DFT results

Formula, Symmetry, Method, B0 [GPa], measured
wurtzite gallium nitride, P6₃mc, GFN1-xTB (tight binding), 98, "bulk modulus = 207 GPa (wurtzite, single crystal, X-ray diffraction)"